Simulation summary

| compound | space group | functional | result |
|---|---|---|---|
| rhombohedral As1 B2 Li1 O6 | #148 | r2SCAN | nearest-neighbour B–O distance 1.38 Å; nearest-neighbour As–O distance 1.83 Å; nearest-neighbour Li–O distance 2.18 Å |
| CuBeCr4S8 | F-43m | r2SCAN | nearest-neighbour Be–S distance 2.17 Å; nearest-neighbour Cu–S distance 2.24 Å; nearest-neighbour Cr–S distance 2.37 Å |
| rhombohedral ordered Cs0.5Na0.5GaH4 | #148 | r2SCAN | nearest-neighbour Ga–H distance 1.58 Å; nearest-neighbour Na–H distance 2.32 Å; nearest-neighbour Cs–H distance 3.13 Å |
| trigonal Cl9 Cs3 Pb2 | #164 | r2SCAN+rVV10 | nearest-neighbour Pb–Cl distance 2.58 Å; nearest-neighbour Cs–Cl distance 3.68 Å |